Simulation summary

At the r²SCAN + spin-orbit coupling level, IrAg₃F₆ (space group No. 14) shows a r2SCAN+SOC band gap of 0.26 eV.

According to r²SCAN+U shifted to the HSE06 gap, Co3OF5 (space group Cm) has a n_b(589 nm) of 1.63, a refractive index at 589 nm in a direction 47° from the a axis of 1.79 and a refractive index at 589 nm at 27° to the c axis of 2.30.

At the r²SCAN+U shifted to the HSE06 gap level, NiMg₂K₃F₉ (space group No. 164) shows a long-wavelength limit of the optical refractive index n_∞ of 1.44, an electronic dielectric constant of 2.08, a RI at 589 nm of 1.45, a Δn (long-wavelength limit) of 0.000, a 589 nm birefringence of 0.000 and an Abbe number V_d of 110.

According to r2SCAN, CaLaPd5Sb2 (space group P4/mmm) has a spectral extent of optical hyperbolicity of 0.00 eV and an average interband ε₂ between 800 and 2500 nm of 34.